Formula, Space group, Theory, Remark, Energy of mixing from Ti3VO8 and W3VO8 in the Cm structure [meV/atom]
Ti2WVO8, No. 8, DFT (PBEsol), doubtful: the cell and its end members may not have kept one structure, -15.29